We ran DFT (PBEsol) on La2RuCu3 (R-3m) and found that its density of states within about 0.2 eV of the Fermi level is 0.610 states/eV per atom, its shear modulus (Hill average) is 26.57 GPa, its Young's modulus (Hill average) is 73.65 GPa, its elastic constant C11 is 138.4 GPa, its elastic constant C12 is 111.2 GPa and its elastic constant C13 is 75.80 GPa.
When RbKNaAs (F-43m) is calculated with MACE-MPA-0 (machine-learned potential), the bulk modulus is 19 GPa.
We ran r²SCAN0 on TiSi2C3 (I-4m2) and found that its calculated band gap is 2.5 eV.
We ran r2SCAN meta-GGA on YRu2SiP (I4mm) and found that its formation energy is -1.1 eV/atom.
We ran vdW-DF-C09 on VNi2Ga (P4/mmm) and found that its calculated band gap is 0.0 eV.
We ran PBEsol+SOC on Mg3Au2Ag (P4/mmm) and found that its density of states within about 0.2 eV of the Fermi level is 0.291 states/eV per atom.
When Mg2Cd2STe3 (Cm) is calculated with optB88-vdW (remark: doubtful: it includes the strain energy of another functional's geometry), the formation energy is -0.8 eV/atom.
We ran HSE06 hybrid DFT on shandite-type Ni3In2Se2 and found that its lowest optical phonon at the zone centre (negative if imaginary) is 70.11 cm⁻¹.
When MgPd2Ag3 (P6/mmm) is calculated with r2SCAN meta-GGA, the formation energy is -0.1 eV/atom.
When Ru2NiAl3 (P-3m1) (P = 5 GPa) is calculated with WC, the volume is 12 Å³/atom.
When In2AlP2As (P-3m1) is calculated with PET-MAD-S 1.6 (machine-learned potential), the volume is 20 Å³/atom.
When AgGe2SiP4 (Fmm2) is calculated with SevenNet-0 (machine-learned potential) (remark: doubtful: it relaxed to a cell whose proportions differ from the given one's by over 8%), the bulk modulus is 56 GPa.